First-principles data

According to HSE06 on r2SCAN geometries, an H atom (neighbours Ga at 1.55 Å (which has 3 O); nearest O at 2.73 and 2.74 Å) at an O vacancy holding one H (charge 0; as H on metal; the missing O was bonded to 2 In and 1 Ga; nearest metals Ga at 1.7 Å, In at 2.6 Å, Ga at 2.9 Å, Zn at 3.2 Å and Ga at 3.5 Å) in reduced-density amorphous InGaZnO4 (ρ = 5.53 g cm⁻³) (remark: a learned potential made the glass; it may ionize in a larger cell; this form is never the stable one in HSE06) has a Ns↑ − Ns↓ in the atom's PAW sphere of 0.003 electrons.

At the LAK on r2SCAN geometries level, an H atom (neighbours Zn at 1.66 Å (which has 4 O); nearest O at 2.66 and 2.68 Å) with the most spin in its sphere at interstitial H (charge 0; as H on metal; nearest metals Zn at 1.7 Å, Ga at 3.0 Å, Zn at 3.4 Å, In at 3.4 Å and In at 3.5 Å) in a-In–Ga–Zn–O with cation ratio In:Ga:Zn = 2:1:2 (remark: a learned potential made the glass; the structure isn't a minimum in HSE06; this form is never the stable one in HSE06) shows a Ns↑ − Ns↓ in the atom's PAW sphere of 0.242 electrons.

According to LAK on r2SCAN geometries, an O atom (neighbours Ga at 1.82 Å (which has 3 O), Zn at 1.96 Å (4 O), In at 2.02 Å (4 O); 2.8 Å from the defect) at an O vacancy holding one H (charge 0; as H on metal; the missing O was bonded to 2 Ga and 1 Zn; nearest metals Ga at 1.9 Å, Zn at 2.5 Å, Ga at 2.7 Å, Zn at 3.1 Å and Zn at 3.2 Å) in amorphous In-Ga-Zn oxide (In:Ga:Zn = 1:1:2) (remark: a learned potential made the glass; this form is never the stable one in HSE06) has a Ns↑ − Ns↓ in the atom's PAW sphere of 0.005 electrons and a spin-up minus spin-down p occupancy of the atom's PAW sphere of 0.053 electrons.

At the r²SCAN level, an In atom (neighbours O at 2.10, 2.11, 2.12, 2.18 and 2.29 Å; nearest metal Ga at 3.22 Å; 3.1 Å from the defect) at an O vacancy (charge +1; the missing O was bonded to 1 In and 2 Ga; nearest metals In at 2.1 Å, Ga at 2.3 Å, Ga at 2.4 Å, In at 3.1 Å and Ga at 3.5 Å) in a-In-Ga-O (cation ratio In:Ga = 1:2) (remark: a learned potential made the glass; this form is never the stable one in HSE06) shows a Ns↑ − Ns↓ in the atom's PAW sphere of 0.005 electrons, a spin-up minus spin-down p occupancy of the atom's PAW sphere of 0.001 electrons and a d-orbital spin population in the atom's PAW sphere of 0.001 electrons.

According to LAK on r2SCAN geometries, an In atom (neighbours O at 2.10, 2.11, 2.17, 2.19 and 2.44 Å; nearest metal In at 3.23 Å; 3.72 Å from the defect) at an O vacancy (charge +1; the missing O was bonded to 4 In; nearest metals In at 2.0 Å, In at 2.2 Å, In at 2.3 Å, In at 3.0 Å and Ga at 3.2 Å) in amorphous In-Ga oxide (In:Ga = 3:1) (remark: a learned potential made the glass; it may ionize in a larger cell; this form is never the stable one in HSE06) has a Ns↑ − Ns↓ in the atom's PAW sphere of 0.005 electrons, a spin-up minus spin-down p occupancy of the atom's PAW sphere of 0.000 electrons and a d-orbital spin population in the atom's PAW sphere of 0.001 electrons.

According to HSE06 on r2SCAN geometries, a Ga atom (neighbours O at 1.82, 1.90, 1.94 and 1.96 Å; H at 1.78 Å; nearest metal Zn at 3.11 Å; 1.78 Å from the defect) at interstitial H (charge 0; as H on metal; nearest metals Ga at 1.8 Å, Zn at 2.6 Å, Zn at 2.7 Å, Ga at 2.7 Å and In at 3.1 Å) in amorphous In-Ga-Zn oxide (In:Ga:Zn = 5:1:6) (remark: a learned potential made the glass; this form is never the stable one in HSE06) has a Ns↑ − Ns↓ in the atom's PAW sphere of -0.007 electrons, a spin-up minus spin-down p occupancy of the atom's PAW sphere of 0.002 electrons and a d-orbital spin population in the atom's PAW sphere of 0.022 electrons.

According to LAK on r2SCAN geometries, an In atom (neighbours O at 2.06, 2.13, 2.18, 2.32 and 2.43 Å; nearest metal In at 3.18 Å; 6.34 Å from the defect) at an O vacancy (charge +1; the missing O was bonded to 1 In and 3 Zn; nearest metals Zn at 1.7 Å, In at 1.8 Å, Zn at 2.2 Å, Zn at 2.7 Å and In at 3.2 Å) in a-In-Zn-O (cation ratio In:Zn = 1:2) (remark: a learned potential made the glass; it may ionize in a larger cell; this form is never the stable one in HSE06) has a Ns↑ − Ns↓ in the atom's PAW sphere of 0.002 electrons, a spin-up minus spin-down p occupancy of the atom's PAW sphere of 0.000 electrons and a d-orbital spin population in the atom's PAW sphere of 0.000 electrons.

According to HSE06 on r2SCAN geometries, an O atom (neighbours Ga at 1.83 Å (which has 3 O), Zn at 1.94 Å (4 O), Zn at 1.99 Å (4 O), In at 2.53 Å (5 O); 2.96 Å from the defect) at an O vacancy (charge +1; the missing O was bonded to 1 Ga and 2 Zn; nearest metals Ga at 1.7 Å, Zn at 1.9 Å, Zn at 2.8 Å, Ga at 3.3 Å and Zn at 3.4 Å) in a-In–Ga–Zn–O with cation ratio In:Ga:Zn = 1:1:4 (remark: a learned potential made the glass; this form is never the stable one in HSE06) has a Ns↑ − Ns↓ in the atom's PAW sphere of 0.004 electrons and a spin-up minus spin-down p occupancy of the atom's PAW sphere of 0.058 electrons.

According to LAK on r2SCAN geometries, a Zn atom (neighbours O at 1.88, 1.93 and 2.04 Å; H at 1.74 Å; nearest metal Zn at 2.96 Å; 1.74 Å from the defect) at interstitial H (charge 0; as H on metal; nearest metals Zn at 1.7 Å, Zn at 1.7 Å, Ga at 2.8 Å, Zn at 2.8 Å and Zn at 3.1 Å) in a-In–Ga–Zn–O with cation ratio In:Ga:Zn = 1:3:6 (remark: a learned potential made the glass; the structure isn't a minimum in HSE06; this form is never the stable one in HSE06) has a Ns↑ − Ns↓ in the atom's PAW sphere of -0.014 electrons, a spin-up minus spin-down p occupancy of the atom's PAW sphere of 0.007 electrons and a d-orbital spin population in the atom's PAW sphere of 0.078 electrons.

According to LAK on r2SCAN geometries, an O atom (neighbours Ga at 1.84 Å (which has 3 O), Ga at 1.87 Å (5 O), In at 2.10 Å (6 O); 3.12 Å from the defect) at an O vacancy (charge +1; the missing O was bonded to 1 In and 2 Ga; nearest metals Ga at 1.8 Å, Ga at 2.0 Å, In at 2.3 Å, Ga at 3.4 Å and Zn at 3.6 Å) in a-In–Ga–Zn–O with cation ratio In:Ga:Zn = 2:3:1 (remark: a learned potential made the glass; this form is never the stable one in HSE06) has a Ns↑ − Ns↓ in the atom's PAW sphere of 0.005 electrons and a spin-up minus spin-down p occupancy of the atom's PAW sphere of 0.042 electrons.

At the r²SCAN level, a Ga atom (neighbours O at 1.80, 1.82, 1.83 and 1.93 Å; nearest metal Zn at 3.00 Å; 4.48 Å from the defect) at an O vacancy (charge +1; the missing O was bonded to 5 Zn; nearest metals Zn at 2.2 Å, Zn at 2.2 Å, Zn at 2.3 Å, Zn at 2.4 Å and Zn at 2.7 Å) in a-Ga-Zn-O (cation ratio Ga:Zn = 1:5) (remark: a learned potential made the glass; it may ionize in a larger cell; this form is never the stable one in HSE06) shows a Ns↑ − Ns↓ in the atom's PAW sphere of 0.003 electrons, a spin-up minus spin-down p occupancy of the atom's PAW sphere of 0.003 electrons and a d-orbital spin population in the atom's PAW sphere of 0.001 electrons.

According to r²SCAN, a Zn atom (neighbours O at 1.93, 1.98, 1.99, 2.30 and 2.37 Å; H at 1.68 Å; nearest metal Zn at 3.00 Å; 1.68 Å from the defect) at interstitial H (charge 0; as H on metal; nearest metals Zn at 1.7 Å, Zn at 2.4 Å, Ga at 2.6 Å, Zn at 2.9 Å and Ga at 3.0 Å) in a-Ga-Zn-O (cation ratio Ga:Zn = 1:1) (remark: a learned potential made the glass; this form is never the stable one in HSE06) has a Ns↑ − Ns↓ in the atom's PAW sphere of -0.011 electrons, a spin-up minus spin-down p occupancy of the atom's PAW sphere of 0.007 electrons and a d-orbital spin population in the atom's PAW sphere of 0.105 electrons.

At the r²SCAN level, an In atom (neighbours O at 2.10, 2.11, 2.14, 2.17, 2.21 and 2.34 Å; nearest metal Zn at 3.12 Å; 2.91 Å from the defect) at interstitial H (charge 0; as H on metal; nearest metals Zn at 1.8 Å, Zn at 1.9 Å, Zn at 2.4 Å, In at 2.6 Å and In at 2.9 Å) in a-In-Zn-O (cation ratio In:Zn = 2:1) (remark: a learned potential made the glass; the structure isn't a minimum in HSE06; this form is never the stable one in HSE06) shows a Ns↑ − Ns↓ in the atom's PAW sphere of -0.001 electrons, a spin-up minus spin-down p occupancy of the atom's PAW sphere of -0.002 electrons and a d-orbital spin population in the atom's PAW sphere of 0.000 electrons.

According to LAK on r2SCAN geometries, an O atom (neighbours Ga at 1.78 Å (which has 3 O), Zn at 1.93 Å (4 O), Zn at 1.99 Å (4 O); 2.95 Å from the defect) at an O vacancy (charge +1; the missing O was bonded to 2 Ga and 1 Zn; nearest metals Ga at 1.7 Å, Ga at 1.7 Å, Zn at 2.2 Å, Zn at 2.7 Å and Zn at 3.6 Å) in amorphous Ga-Zn oxide (Ga:Zn = 1:2) (remark: a learned potential made the glass; this form is never the stable one in HSE06) has a Ns↑ − Ns↓ in the atom's PAW sphere of 0.003 electrons and a spin-up minus spin-down p occupancy of the atom's PAW sphere of 0.061 electrons.

According to LAK on r2SCAN geometries, a Ga atom (neighbours O at 1.82, 1.83, 1.84 and 1.90 Å; nearest metal Ga at 3.05 Å; 4.78 Å from the defect) at an O vacancy holding one H (charge 0; as H on metal; the missing O was bonded to 3 Ga; nearest metals Ga at 1.6 Å, Ga at 1.9 Å, Ga at 2.1 Å, Ga at 3.6 Å and Ga at 3.6 Å) in a-Ga-Zn-O (cation ratio Ga:Zn = 2:1) (remark: a learned potential made the glass; this form is never the stable one in HSE06) has a Ns↑ − Ns↓ in the atom's PAW sphere of 0.003 electrons, a spin-up minus spin-down p occupancy of the atom's PAW sphere of 0.002 electrons and a d-orbital spin population in the atom's PAW sphere of 0.001 electrons.

According to HSE06 on r2SCAN geometries, an O atom (neighbours Zn at 1.93 Å (which has 4 O), Zn at 2.05 Å (4 O), In at 2.07 Å (4 O), Zn at 2.39 Å (5 O); 2.74 Å from the defect) at interstitial H (charge 0; as H on metal; nearest metals In at 2.2 Å, Ga at 2.7 Å, Ga at 2.9 Å, Zn at 3.0 Å and Zn at 3.0 Å) in a-In–Ga–Zn–O with cation ratio In:Ga:Zn = 1:3:2 (remark: a learned potential made the glass; this form is never the stable one in HSE06) has a Ns↑ − Ns↓ in the atom's PAW sphere of 0.001 electrons and a spin-up minus spin-down p occupancy of the atom's PAW sphere of 0.062 electrons.

According to HSE06 on r2SCAN geometries, an O atom (neighbours In at 2.14 Å (which has 3 O), In at 2.17 Å (6 O), In at 2.18 Å (5 O), In at 2.41 Å (6 O); 2.83 Å from the defect) at an O vacancy holding one H (charge 0; as H on metal; the missing O was bonded to 2 In and 2 Ga; nearest metals Ga at 1.9 Å, Ga at 2.1 Å, In at 2.2 Å, In at 2.6 Å and Ga at 3.4 Å) in a-In-Ga-O (cation ratio In:Ga = 2:1) (remark: a learned potential made the glass; it may ionize in a larger cell; this form is never the stable one in HSE06) has a Ns↑ − Ns↓ in the atom's PAW sphere of 0.010 electrons and a spin-up minus spin-down p occupancy of the atom's PAW sphere of 0.075 electrons.

According to HSE06 on r2SCAN geometries, an O atom (neighbours Zn at 2.00 Å (which has 4 O), Zn at 2.05 Å (4 O), In at 2.14 Å (5 O), In at 2.29 Å (4 O); 2.5 Å from the defect) at an O vacancy (charge +1; the missing O was bonded to 3 In and 1 Ga; nearest metals In at 2.0 Å, In at 2.2 Å, In at 2.3 Å, Ga at 2.9 Å and Zn at 3.2 Å) in a-In–Ga–Zn–O with cation ratio In:Ga:Zn = 3:1:2 (remark: a learned potential made the glass; this form is never the stable one in HSE06) has a Ns↑ − Ns↓ in the atom's PAW sphere of 0.010 electrons and a spin-up minus spin-down p occupancy of the atom's PAW sphere of 0.088 electrons.

According to LAK on r2SCAN geometries, an In atom (neighbours O at 2.01, 2.06, 2.23 and 2.25 Å; nearest metal Zn at 3.15 Å; 2.1 Å from the defect) at an O vacancy (charge +1; the missing O was bonded to 3 In and 1 Zn; nearest metals In at 1.9 Å, In at 2.1 Å, In at 2.7 Å, Zn at 2.7 Å and In at 3.6 Å) in a-In–Ga–Zn–O with cation ratio In:Ga:Zn = 5:1:3 (remark: a learned potential made the glass; it may ionize in a larger cell; this form is never the stable one in HSE06) has a Ns↑ − Ns↓ in the atom's PAW sphere of 0.013 electrons, a spin-up minus spin-down p occupancy of the atom's PAW sphere of 0.027 electrons and a d-orbital spin population in the atom's PAW sphere of 0.012 electrons.

At the HSE06 on r2SCAN geometries level, an In atom (neighbours O at 2.07, 2.08, 2.15, 2.18 and 2.25 Å; nearest metal Zn at 2.97 Å; 4.83 Å from the defect) at an O vacancy (charge +1; the missing O was bonded to 1 In and 2 Zn; nearest metals Zn at 1.6 Å, In at 2.0 Å, Zn at 2.5 Å, Zn at 3.3 Å and Zn at 3.4 Å) in a-In–Ga–Zn–O with cation ratio In:Ga:Zn = 2:1:3 (remark: a learned potential made the glass; the structure isn't a minimum in HSE06; it may ionize in a larger cell; this form is never the stable one in HSE06) shows a Ns↑ − Ns↓ in the atom's PAW sphere of 0.003 electrons, a spin-up minus spin-down p occupancy of the atom's PAW sphere of 0.001 electrons and a d-orbital spin population in the atom's PAW sphere of 0.000 electrons.

According to LAK on r2SCAN geometries, an In atom (neighbours O at 2.06, 2.09, 2.14, 2.21 and 2.35 Å; nearest metal Ga at 2.92 Å; 2.71 Å from the defect) at an O vacancy (charge +1; the missing O was bonded to 3 In and 1 Zn; nearest metals In at 2.1 Å, In at 2.3 Å, Zn at 2.6 Å, In at 2.7 Å and Zn at 2.9 Å) in a-In–Ga–Zn–O with cation ratio In:Ga:Zn = 3:1:1 (remark: a learned potential made the glass; it may ionize in a larger cell; this form is never the stable one in HSE06) has a Ns↑ − Ns↓ in the atom's PAW sphere of 0.007 electrons, a spin-up minus spin-down p occupancy of the atom's PAW sphere of 0.000 electrons and a d-orbital spin population in the atom's PAW sphere of 0.001 electrons.

According to HSE06 on r2SCAN geometries, an In atom (neighbours O at 2.06, 2.07, 2.17, 2.27, 2.36 and 2.46 Å; nearest metal Zn at 3.17 Å; 3.31 Å from the defect) at interstitial H (charge 0; as H on metal; nearest metals Zn at 1.7 Å, Zn at 2.1 Å, Zn at 2.8 Å, Zn at 3.0 Å and Zn at 3.1 Å) in a-In-Zn-O (cation ratio In:Zn = 1:3) (remark: a learned potential made the glass; the structure isn't a minimum in HSE06; this form is never the stable one in HSE06) has a Ns↑ − Ns↓ in the atom's PAW sphere of -0.001 electrons, a spin-up minus spin-down p occupancy of the atom's PAW sphere of -0.001 electrons and a d-orbital spin population in the atom's PAW sphere of 0.000 electrons.

According to r²SCAN, a Ga atom (neighbours O at 1.84, 1.86, 1.88 and 1.88 Å; nearest metal Ga at 3.08 Å; 4.24 Å from the defect) at an O vacancy (charge +1; the missing O was bonded to 3 Ga and 1 Zn; nearest metals Ga at 1.7 Å, Ga at 2.1 Å, Ga at 2.1 Å, Zn at 2.7 Å and Ga at 3.5 Å) in amorphous Ga-Zn oxide (Ga:Zn = 5:1) (remark: a learned potential made the glass; this form is never the stable one in HSE06) has a Ns↑ − Ns↓ in the atom's PAW sphere of 0.004 electrons, a spin-up minus spin-down p occupancy of the atom's PAW sphere of 0.003 electrons and a d-orbital spin population in the atom's PAW sphere of 0.001 electrons.

According to LAK on r2SCAN geometries, an In atom (neighbours O at 2.09, 2.18, 2.19, 2.25, 2.30 and 2.37 Å; nearest metal Ga at 3.03 Å; 3.36 Å from the defect) at an O vacancy (charge +1; the missing O was bonded to 1 In, 1 Ga and 1 Zn; nearest metals In at 2.2 Å, Ga at 2.5 Å, Zn at 2.6 Å, Zn at 2.7 Å and In at 3.4 Å) in a-In–Ga–Zn–O with cation ratio In:Ga:Zn = 3:2:1 (remark: a learned potential made the glass; it may ionize in a larger cell; this form is never the stable one in HSE06) has a Ns↑ − Ns↓ in the atom's PAW sphere of 0.008 electrons, a spin-up minus spin-down p occupancy of the atom's PAW sphere of 0.000 electrons and a d-orbital spin population in the atom's PAW sphere of 0.000 electrons.

According to r²SCAN, a Ga atom (neighbours O at 1.83, 1.85 and 1.89 Å; H at 1.60 Å; nearest metal Ga at 3.17 Å; 1.6 Å from the defect) at an O vacancy holding one H (charge 0; as H on metal; the missing O was bonded to 1 In, 2 Ga and 1 Zn; nearest metals Ga at 1.7 Å, In at 1.8 Å, Ga at 2.1 Å, Zn at 2.6 Å and Zn at 3.6 Å) in a-In–Ga–Zn–O with cation ratio In:Ga:Zn = 1:2:1 (remark: a learned potential made the glass; this form is never the stable one in HSE06) has a Ns↑ − Ns↓ in the atom's PAW sphere of 0.025 electrons, a spin-up minus spin-down p occupancy of the atom's PAW sphere of 0.038 electrons and a d-orbital spin population in the atom's PAW sphere of 0.005 electrons.

According to r²SCAN, an O atom (neighbours Zn at 1.87 Å (which has 3 O), In at 2.08 Å (4 O), In at 2.17 Å (6 O); 2.66 Å from the defect) at an O vacancy (charge +1; the missing O was bonded to 2 In and 2 Zn; nearest metals In at 1.9 Å, Zn at 2.2 Å, In at 2.3 Å, Zn at 2.6 Å and In at 3.4 Å) in a-In–Ga–Zn–O with cation ratio In:Ga:Zn = 4:2:3 (remark: a learned potential made the glass; this form is never the stable one in HSE06) has a Ns↑ − Ns↓ in the atom's PAW sphere of 0.005 electrons and a spin-up minus spin-down p occupancy of the atom's PAW sphere of 0.058 electrons.

According to LAK on r2SCAN geometries, an In atom (neighbours O at 2.10, 2.13, 2.17, 2.17 and 2.19 Å; nearest metal In at 3.16 Å; 2.13 Å from the defect) at an O vacancy (charge +1; the missing O was bonded to 3 In; nearest metals In at 1.8 Å, In at 2.1 Å, In at 2.3 Å, In at 3.1 Å and Ga at 3.3 Å) in a-In–Ga–Zn–O with cation ratio In:Ga:Zn = 2:1:1 (remark: a learned potential made the glass; it may ionize in a larger cell; this form is never the stable one in HSE06) has a Ns↑ − Ns↓ in the atom's PAW sphere of 0.022 electrons, a spin-up minus spin-down p occupancy of the atom's PAW sphere of 0.017 electrons and a d-orbital spin population in the atom's PAW sphere of 0.008 electrons.

At the HSE06 on r2SCAN geometries level, an O atom (neighbours Ga at 1.88 Å (which has 4 O), Ga at 1.90 Å (4 O), Ga at 2.01 Å (4 O); 2.87 Å from the defect) at an O vacancy (charge +1; the missing O was bonded to 3 Ga; nearest metals Ga at 1.7 Å, Ga at 1.9 Å, Ga at 2.2 Å, Ga at 3.4 Å and Ga at 3.5 Å) in a-In-Ga-O (cation ratio In:Ga = 1:5) (remark: a learned potential made the glass; this form is never the stable one in HSE06) shows a Ns↑ − Ns↓ in the atom's PAW sphere of 0.011 electrons and a spin-up minus spin-down p occupancy of the atom's PAW sphere of 0.073 electrons.

According to LAK on r2SCAN geometries, an In atom (neighbours O at 2.15, 2.16, 2.17 and 2.17 Å; nearest metal In at 3.24 Å; 1.95 Å from the defect) with the most spin in its sphere at an O vacancy (charge +1; the missing O was bonded to 3 In; nearest metals In at 2.0 Å, In at 2.2 Å, In at 2.3 Å, In at 3.1 Å and In at 3.6 Å) in a-In–Ga–Zn–O with cation ratio In:Ga:Zn = 10:1:1 (remark: a learned potential made the glass; it may ionize in a larger cell; this form is never the stable one in HSE06) has a Ns↑ − Ns↓ in the atom's PAW sphere of 0.086 electrons, a spin-up minus spin-down p occupancy of the atom's PAW sphere of 0.073 electrons and a d-orbital spin population in the atom's PAW sphere of 0.006 electrons.